Calculated properties

r2SCAN gives SiO₂ (silicon dioxide) [P4₁2₁2, tetragonal] (low-cristobalite structure, sheared along [100] on the (011) plane, other five stress components relaxed) (remark: past the first instability in r2SCAN) a shortest Si–O bond length at peak stress among bonds present in the unstrained crystal of 1.6 Å and a max. Si-O interatomic distance at max. stress (zero-strain neighbor list) of 1.67 Å.
r2SCAN predicts that an O atom (bonded to 1 Ga and 2 Zn; 2.95 Å from the defect) at an O vacancy (charge +2; the missing O was bonded to 4 Zn; nearest metals Zn at 2.1 Å, Zn at 2.4 Å, Zn at 2.5 Å, Zn at 2.5 Å and Zn at 3.0 Å) in amorphous gallium zinc oxide with an atomic Ga:Zn ratio of 1:5 (remark: not checked against measurements; a learned potential made the glass; without the cell's charged background, about 0.2 eV higher per unit of positive charge; with the core hole its sign may differ) has an initial-state O 1s core-level binding energy shift relative to the O average in the defect-free film of -0.01 eV and an initial-state O 1s core-level binding energy shift relative to the same atom in the defect-free structure of 0.17 eV.
r²SCAN with semicore states predicts that an O atom (bonded to 1 In and 2 Ga at 1.84 to 2.14 Å) in amorphous In-Ga-Zn-O (In:Ga:Zn = 1:4:1) (melt-quench model no. 4, without defects) (remark: such values missed their lab check; a learned potential made the glass) has a ¹⁷O C_Q of 3.26 MHz.
RPBE//rev-vdW-DF2 predicts that Me-amd loss from adsorbed Al(Me-amd)(CH₃) on Co(0001), giving adsorbed Al(CH₃) and adsorbed Me-amd (Me-amd: N,N'-dimethylacetamidinate) has an Ea from the adsorbed reactant of 0.41 eV.
RPBE at r²SCAN's lattice predicts that O on F's site next to a vacancy of F in CaF2 [Fm-3m] (charge +1, C2v symmetry) has a mean O–Ca distance (defect O to 2 Ca neighbours) of 2.286 Å.
HISS predicts that interstitial F near the interface of amorphous HfO2 on amorphous InGa3Zn2O8 (5.4 Å into the amorphous InGa3Zn2O8 from interface 1, bonded to 1 Ga at charge +1, bonded to 2 Zn at charge -1) (remark: one site in one model; includes a wider rearrangement of the stack; involves a charge at which the stack's own anions bond to each other; the defect moves or rebonds away from this site; the same calculation in HSE06 missed its lab check) has a (+1/-1) charge transition level above the a-InGa₃Zn₂O₈ VBM of 2.30 eV.
ωB97M-V//ωB97X-D3(BJ) gives the protonolysis reaction GeCl₃F(g) + HF(g) → GeCl₂F₂(g) + HCl(g) an enthalpy of reaction at 298 K of 3.2 kJ/mol, a reaction Gibbs energy ΔrG at 100 °C and 1 bar of 1.0 kJ/mol, a reaction Gibbs energy ΔrG at 200 °C and 1 bar of 0.4 kJ/mol, a reaction Gibbs energy ΔrG at 300 °C and 1 bar of -0.2 kJ/mol and a reaction Gibbs energy ΔrG at 400 °C and 1 bar of -0.7 kJ/mol.
RPBE on rescaled r²SCAN geometries predicts that interstitial Ar in TaN [P-62m] (under 1 bar of Ar, if no compound forms) (remark: not checked against measurements; the small cell strains the interstitial, raising its energy) has a log10 of the argon solubility (atoms per host atom) at 100 °C of -188.0, a log10 of the argon solubility (atoms per host atom) at 400 °C of -107.7 and a log10 of the argon solubility (atoms per host atom) at 800 °C of -70.5.
HISS gives interstitial Cl in amorphous In-Ga-O with an In/Ga atomic ratio of 2/1 (site where it relaxes to chloride at q = -1, with Cl–In bonds of 2.49 and 2.86 Å, Fermi level at the CBM, referenced to ½Cl₂) (remark: a learned potential made the glass; not checked against measurements; one site in one model) a defect formation energy, q = -1 of -1.08 eV.
r²SCAN+rVV10 predicts that a surface O atom (bonded to 2 Ir, and to Ti of the adsorbate; 0.3 Å above the adsorbate-free surface's top heavy atom) beside reacted TiBr4 (split into Br3Ti (on Ir and O) and Br (on Ir)) on 0.25 ML O(fcc)/Ir(111)-(2×2) (adsorption density 0.98 nm⁻²) (remark: other products may be lower) has a shortest O-Ir bond distance of 2.07 Å, a distance from O to its farthest bonded Ir neighbor of 2.14 Å and an interatomic distance of the O-Ti bond (substrate to adsorbate) of 2.00 Å.
LC-ωPBE-D3(BJ)/SMD//B3LYP-D4 gives the aqueous cleavage of the Si-Br bond of Si(SiH3)3-Br (a cluster model of silicon after a halogen's etch) by F⁻ (3 further explicit waters, etchant at 1 mol/L, associative path) (remark: this method missed its lab check; the change with temperature is unreliable; rough, as its top isn't a saddle) a log10 k (Eyring, per bond, k in s⁻¹, 80 °C, 1 M etchant) of 5.6.
LAK on r²SCAN geometries predicts that an O atom (bonded to 1 In, 2 Ga and 1 Zn; 3.00 Å from the defect) at an O vacancy holding one H (charge -1; as H on metal; the missing O was bonded to 2 Ga and 1 Zn; nearest metals Ga at 1.4 Å, Ga at 2.1 Å, Zn at 2.6 Å, Ga at 2.9 Å and Ga at 3.1 Å) in amorphous In-Ga-Zn-O (In:Ga:Zn = 1:2:1) (remark: such values missed their lab check; a learned potential made the glass; it may ionize in a larger cell; metals trap two of the electrons, and in HSE06 such forms are almost never as stable as charge +1) has a ¹⁷O C_Q of 2.15 MHz.